{"compound": "Ru5FeSc2B2", "space_group": "P4/mbm, #127", "method": "DFT-r2SCAN", "formation energy [eV per atom]": -0.51}
{"compound": "Sr2BaNa3As2P", "space_group": "Amm2, #38", "method": "r²SCAN+rVV10", "formation energy [eV per atom]": -1.04}
{"compound": "RbK3Pd2As2", "space_group": "Pm", "method": "r²SCAN+rVV10", "formation energy [eV per atom]": -0.47}
{"compound": "VOI2Br", "space_group": "C2/m, #12", "method": "r²SCAN+rVV10", "formation energy [eV per atom]": -1.09}
{"compound": "YAg2Zn5", "space_group": "Immm", "method": "DFT-r2SCAN", "formation energy [eV per atom]": -0.16}
{"compound": "CaRhPd2In4", "space_group": "R-3m", "method": "DFT-r2SCAN", "formation energy [eV per atom]": -0.54}
{"compound": "Mn8Ca5O13", "space_group": "R3m, #160", "method": "r²SCAN+U", "formation energy [eV per atom]": -2.45}
{"compound": "ZnAg5Y6", "space_group": "Cmmm, #65", "method": "DFT-r2SCAN", "formation energy [eV per atom]": -0.33}
{"compound": "Cu2Zr2Mg", "space_group": "P4/mbm, #127", "method": "DFT-r2SCAN", "formation energy [eV per atom]": -0.14}
{"compound": "Cs2KNaSe2", "space_group": "Ibam", "method": "r²SCAN+rVV10", "formation energy [eV per atom]": -1.32}
{"compound": "Ba2TbInS5", "space_group": "Cmc21", "method": "r²SCAN+rVV10", "formation energy [eV per atom]": -2.05}
{"compound": "Tl2NpTa3O12", "space_group": "R-3m", "method": "DFT-r2SCAN", "formation energy [eV per atom]": -2.61}
{"compound": "ScPdTlCl6", "space_group": "P312, #149", "method": "r²SCAN+rVV10", "formation energy [eV per atom]": -1.58}
{"compound": "Ga2Sr3SbO9", "space_group": "P-3m1, #164", "method": "DFT-r2SCAN", "formation energy [eV per atom]": -2.37}
{"compound": "Pt2Co3V3", "space_group": "Pmmm, #47", "method": "DFT-r2SCAN", "formation energy [eV per atom]": -0.29}
{"compound": "Tl2UPuS4", "space_group": "P2/m", "method": "r²SCAN+rVV10", "formation energy [eV per atom]": -1.43}